{"formula": "Sn3In3Ni4", "sg": "P2/c", "xc": "LDA", "remark": "doubtful: it includes the strain energy of another functional's geometry", "formation energy [eV/atom]": -0.07}